Calculated properties

Crystal; Space group; Case; Method; Remark; Result
Lu4AsTe3; Cmmm, #65; at 1.5 GPa; r2SCAN meta-GGA; -; N(E) within ~0.2 eV of EF 0.375 states/eV per atom
Hf4BC3; Pm-3m; -; LDA (VWN); -; N(E) within ~0.2 eV of EF 0.267 states/eV per atom
YPb2; I4_1/amd, #141; -; HSE06 hybrid DFT; -; N(E) within ~0.2 eV of EF 0.511 states/eV per atom
Au2NiSn; P4/nmm, #129; -; DFT (PBEsol); -; "N(E) within ~0.2 eV of EF 0.549 states/eV per atom; modulus of rigidity (Hill average) 13.40 GPa; VRH Young's modulus 39.01 GPa; c11 178.2 GPa; c12 137.0 GPa; c13 132.8 GPa"
MnFeSe2; P-4m2; -1.5% uniaxial strain along [001]; PBEsol+SOC; -; "N(E) within ~0.2 eV of EF 0.708 states/eV per atom; largest local spin magnetic moment μ_spin 2.021 μ_B; largest orbital moment magnitude on any atom 0.050 μ_B"
La3AsS; P2_1/m, #11; -; DFT-LDA; -; N(E) within ~0.2 eV of EF 0.953 states/eV per atom
Hf6CN2; P-31m, #162; -1% biaxial strain in the (10-10) plane; r²SCAN+SOC; -; "N(E) within ~0.2 eV of EF 0.780 states/eV per atom; E_strain 4.064 meV/atom; direction-averaged in-plane stress σip (positive for tension) -4.212 GPa"
NbReSTe3; P3m1, #156; -; optB88-vdW; -; N(E) within ~0.2 eV of EF 1.012 states/eV per atom
orthorhombic Ti3Sn; -; +2.25% shear strain between [100] and [010]; BEEF-vdW; -; N(E) within ~0.2 eV of EF 1.006 states/eV per atom
Cu3SbS4; P-43m; -; DFT (PBEsol); -; N(E) within ~0.2 eV of EF 0.445 states/eV per atom
PdFeCo6; Cmmm; -; DFT-LDA; -; "N(E) within ~0.2 eV of EF 1.101 states/eV per atom; spin polarisation near the Fermi level -64.22 %; largest local spin magnetic moment μ_spin 2.627 μ_B"
Fe2Co; P-3m1, #164; +2.4% biaxial strain in the (0001) plane; r2SCAN meta-GGA; -; "N(E) within ~0.2 eV of EF 0.386 states/eV per atom; mean magnitude of the group velocity on the Fermi surface 6.137 10⁵ m/s; spin polarisation near the Fermi level -33.72 %; largest local spin magnetic moment μ_spin 2.888 μ_B; orbital magnetic moment of the most magnetic element 0.057 μ_B; E_strain 16.59 meV/atom"
Li2CaZrAs4; P4mm, #99; -; LAK; -; N(E) within ~0.2 eV of EF 0.318 states/eV per atom
SrWF6; Fm-3m; started as I4/m; vdW-DF-cx; doubtful: the average over energy may be far from the value at the Fermi level itself, and can even change the other way; N(E) within ~0.2 eV of EF 1.967 states/eV per atom
Hf3Si2; P4/mbm, #127; -; PBEsol+SOC; -; N(E) within ~0.2 eV of EF 0.698 states/eV per atom
Ni2Se3; R-3, #148; -; r²SCAN+rVV10; -; N(E) within ~0.2 eV of EF 0.568 states/eV per atom